DFT results

- TiCo6P4 [P-6m2]: r²SCAN reflectivity (450 nm) 51 %, reflectivity (550 nm) 54 %, reflectivity (633 nm) 54 %, reflectivity (650 nm) 54 %
- LaAu₁₁Ga [C2/m]: r²SCAN reflectivity (450 nm) 49 %, reflectivity (550 nm) 61 %, reflectivity (633 nm) 65 %, reflectivity (650 nm) 66 %
- Sn6SbTe3S2 [C2/m]: r2SCAN+rVV10 reflectivity (450 nm) 68 %, reflectivity (550 nm) 70 %, reflectivity (633 nm) 68 %, reflectivity (650 nm) 67 %
- Sc₂VNi₉ [P4/mmm]: r²SCAN reflectivity (450 nm) 63 %, reflectivity (550 nm) 67 %, reflectivity (633 nm) 61 %, reflectivity (650 nm) 60 %
- Y2Pt [Pnma]: r²SCAN reflectivity (450 nm) 40 %, reflectivity (550 nm) 52 %, reflectivity (633 nm) 53 %, reflectivity (650 nm) 52 %
- HfNb₃Ga₂C₂ [P3m1]: r²SCAN reflectivity (450 nm) 50 %, reflectivity (550 nm) 48 %, reflectivity (633 nm) 48 %, reflectivity (650 nm) 49 %
- Hf₄C₂S [R3̄m]: r²SCAN reflectivity (450 nm) 35 %, reflectivity (550 nm) 43 %, reflectivity (633 nm) 51 %, reflectivity (650 nm) 53 %
- CaZrSb2 [R-3m]: r2SCAN+rVV10 reflectivity (450 nm) 37 %, reflectivity (550 nm) 30 %, reflectivity (633 nm) 34 %, reflectivity (650 nm) 37 %
- Mn₃Pt [I4/mmm]: r²SCAN reflectivity (450 nm) 48 %, reflectivity (550 nm) 48 %, reflectivity (633 nm) 48 %, reflectivity (650 nm) 48 %
- Sr₂Pt₃GaSn₄ [P4̄m2]: r²SCAN reflectivity (450 nm) 43 %, reflectivity (550 nm) 59 %, reflectivity (633 nm) 63 %, reflectivity (650 nm) 64 %
- YPt2Zn4 [P42/mnm]: r²SCAN reflectivity (450 nm) 48 %, reflectivity (550 nm) 60 %, reflectivity (633 nm) 65 %, reflectivity (650 nm) 64 %
- Sc₂MnPdC [P4/mmm]: r²SCAN reflectivity (450 nm) 37 %, reflectivity (550 nm) 38 %, reflectivity (633 nm) 43 %, reflectivity (650 nm) 45 %
- Sr₂Zn₃Si [Fmmm]: r²SCAN reflectivity (450 nm) 34 %, reflectivity (550 nm) 59 %, reflectivity (633 nm) 66 %, reflectivity (650 nm) 67 %
- HfTi₅ [P6̄2m]: r²SCAN reflectivity (450 nm) 58 %, reflectivity (550 nm) 60 %, reflectivity (633 nm) 61 %, reflectivity (650 nm) 61 %
- Cu3CoS4 [I-42m]: r²SCAN reflectivity (450 nm) 38 %, reflectivity (550 nm) 51 %, reflectivity (633 nm) 50 %, reflectivity (650 nm) 50 %
- Ti2PdCu [I4/mmm]: r²SCAN reflectivity (450 nm) 46 %, reflectivity (550 nm) 46 %, reflectivity (633 nm) 57 %, reflectivity (650 nm) 59 %
- Ti2FeNi9 [P4/mmm]: r²SCAN reflectivity (450 nm) 66 %, reflectivity (550 nm) 67 %, reflectivity (633 nm) 67 %, reflectivity (650 nm) 68 %
- Sr₆Pd₂Au [P3̄1m]: r²SCAN reflectivity (450 nm) 45 %, reflectivity (550 nm) 66 %, reflectivity (633 nm) 65 %, reflectivity (650 nm) 66 %
- NbV2Co9 [P4/mmm]: r²SCAN reflectivity (450 nm) 67 %, reflectivity (550 nm) 65 %, reflectivity (633 nm) 67 %, reflectivity (650 nm) 67 %
- Mn₄Zn₅ [I4/mmm]: r²SCAN reflectivity (450 nm) 53 %, reflectivity (550 nm) 52 %, reflectivity (633 nm) 54 %, reflectivity (650 nm) 55 %
- LaScTe₂ [R3̄m]: r2SCAN+rVV10 reflectivity (450 nm) 20 %, reflectivity (550 nm) 13 %, reflectivity (633 nm) 24 %, reflectivity (650 nm) 27 %
- Sc₂GaSn₃ [I4₁/amd]: r²SCAN reflectivity (450 nm) 55 %, reflectivity (550 nm) 59 %, reflectivity (633 nm) 60 %, reflectivity (650 nm) 60 %
- YSc₂Ga₉ [P4/mmm]: r²SCAN reflectivity (450 nm) 70 %, reflectivity (550 nm) 71 %, reflectivity (633 nm) 68 %, reflectivity (650 nm) 68 %
- La₅Sb₄S [Immm]: r2SCAN+rVV10 reflectivity (450 nm) 36 %, reflectivity (550 nm) 35 %, reflectivity (633 nm) 34 %, reflectivity (650 nm) 35 %